Calculated properties

Within MACE-MPA-0 (machine-learned potential), a neutral Sn vacancy in La10Sn3Sb3 in P-62m (32-atom cell, from the pure elements) is found to have an energy of formation of 2.84 eV. Within r2SCAN, neutral interstitial N in Zn₂NbTi in P4/mmm, No. 123 (32 atoms per supercell, pure elements as reference) is found to have an energy of formation of -1.83 eV. A neutral Se antisite on the S site (next to 1 Ta and 2 W) in W₃TaS₄Se₄ in Imm2, No. 44 (24 atoms per supercell, pure elements as reference) was studied in rev-vdW-DF2 (remark: doubtful: it includes the strain energy of another functional's geometry), where its energy of formation equals 0.75 eV. A neutral vacant Ag site in AgIrZrSc in F4̄3m, No. 216 (32 atoms per supercell, pure elements as reference) was studied in HSE06 (remark: doubtful: it includes the strain energy of another functional's geometry), where its energy of formation equals 0.05 eV.